1. bare AlN(10-10), C atom (bonded to 3 H and C; C-C 1.52 Å) of intact adsorbed SiH3(NiPr2), coverage 1.08 per nm²: PBEsol ΔSCF on r2SCAN+rVV10 geometries (remark: its lab check passed, but had no case like this; at best metastable, as a reacted form is lower) binding energy E$_{b}$ of the carbon 1s level with respect to the vacuum level of the surface without adsorbates (calibrated to one measured line) 290.05 eV
2. P migration in bulk Mo: r2SCAN (remark: this method missed its lab check) diffusion barrier of the P_MoV_Mo pair 1.37 eV, migration barrier of the P interstitial or interstitialcy 0.38 eV
3. Pt at the coincidence interface of Cu(111) with Ti-terminated TiN(111), one solute atom per 0.66 nm², matched at 4:3 surface cells, rotated by 30°, TiN strained by -2.4% and -2.4%: PBEsol (remark: the same calculation in r2SCAN missed its lab check; an idealized interface, with no sites tried inside the TiN; the conductor would break within itself first) effect of solute on work of separation, per solute atom, Rice-Wang (positive = cohesion-enhancing, negative = embrittling), Cu-side fracture surface carrying the solute 0.37 eV
4. MoC (space group P-6m2), F trapped at a vacancy of Mo, F next to 5 Mo and 4 C, host C displaced off the lattice sites: r2SCAN d$_{min}$(F-Mo) 2.23 Å, d$_{min}$(F-C) 2.82 Å, off-center displacement of F from the vacancy at the nearest ideal C site 0.06 Å, separation between the fluorine atom and the closest vacant molybdenum lattice site 2.1 Å
5. amorphous multicomponent oxide with In, Ga and Zn cations in a mole ratio of 2:1:1, O atom (neighbours Zn at 1.98 Å (which has 5 O), In at 2.07 Å (6 O), In at 2.15 Å (7 O), In at 2.28 Å (6 O)), quenched structure 8, no defects, broadening of 1 eV, energy axis shifted so the ZnO peak matches experiment: r2SCAN with half a core hole (remark: such values missed their lab check; a learned potential made the glass) O K-edge XANES onset energy at σ = 0.25 Mb 531.86 eV, O K-edge XAS centroid (528–548 eV) 538.70 eV, position of the 1st of 2 absorption peaks at the O K edge 533.8 eV, energy of the 2nd of 2 maxima in the oxygen K-edge X-ray absorption spectrum 538.5 eV
6. β-Si3N4(0001) with 6.0 NH2 and 6.0 NH per nm², one impact of a neutral 50 eV Ar atom, incident along the normal, on a line that passes 1.55 Å from H 0.1 Å above the top and 0.40 Å from H 0.8 Å below the top, slab at 0 K, depths below the host's highest atom, negative above it: r2SCAN molecular dynamics (remark: one trajectory, not a mean) E$_{kin}$,slab(t = 211.9 fs) 12.16 eV, E$_{kin}$,slab(t = 252.1 fs) 13.69 eV
7. amorphous In-Ga-Zn oxide (In:Ga:Zn = 1:2:1), In atom (with a share of the trapped electrons; neighbours O at 2.25, 2.26, 2.29 and 2.61 Å; nearest metal Ga at 2.73 Å; 2.8 Å from the defect) at interstitial H (charge -1; as a hydroxyl; nearest metals Ga at 2.5 Å, Ga at 2.5 Å, Ga at 2.8 Å, In at 2.8 Å and In at 3.0 Å): r2SCAN ΔSCF (remark: not checked against measurements; a learned potential made the glass; it may ionize in a larger cell; metals trap two of the electrons, and in HSE06 such forms are almost never as stable as charge +1; includes a lasting rearrangement of the glass; without the cell's charged background, about 0.2 eV higher per unit of positive charge) In 3d core-level binding energy shift relative to the In average in the defect-free film -0.36 eV
8. gas-phase dissociation Ti(NHMe)(NMe2)3⁻ → Ti(NMe2)3 + NHMe⁻: ωB97M-V//ωB97X-D3(BJ) (remark: not checked against measurements) dissociation energy (T = 0 K) 3.55 eV